[HSE06 on a learned potential's paths] zinc-blende CdS [F-43m], Cd migration by the vacancy mechanism, charge: 2, path: the easiest: barrier height for migration = 0.92 eV
[r²SCAN] zinc-blende CdTe [F-43m, no. 216], chlorine interstitial migration, charge state +1: 3D migration barrier = 0.56 eV
[r²SCAN on a learned potential's paths] monoclinic Cu2SiS3, copper vacancy hopping, ion charge: 1, path: the easiest: barrier height for migration = 0.66 eV
[HSE06] rutile TiO2 [P42/mnm, no. 136], titanium-vacancy-assisted migration of titanium-site tin, charge state -4: migration energy (E_m) parallel to [0 0 1] = 2.24 eV, energy of the highest saddle point for an impurity jump = 2.24 eV
[CCSD(T) embedded in RPA+] SrTiO3, B migration by the interstitial mechanism, tetragonal, charge +3 (remark: this method missed its lab check): 3D migration barrier = 1.91 eV
[HSE06] MgO, F migration by the interstitial mechanism, rock-salt, charge +1 (remark: At the highest saddle the closed shell isn't the lowest electronic state; this method missed its lab check): 3D migration barrier = 3.26 eV
[r²SCAN] LiF, Li migration by the vacancy mechanism, rock-salt, charge -1: activation energy for one nearest-neighbor hop (2.82 Å) = 0.69 eV
[RPA+ on HSE06's orbitals] GaSb, N migration by the interstitial mechanism, zinc-blende, charge -1 (remark: r2SCAN's barrier changed by -0.35 eV from the smaller supercell to the larger, so it may not be converged in the cell's size; The final single points moved r2SCAN's barrier by +0.31 eV, so it depends on the k-points, or on which electronic state a run finds; HSE06's own value at that k-point differs by 0.32 eV from that with the cell's usual sampling, so the defect's levels disperse or its state differs): 3D migration barrier = 1.21 eV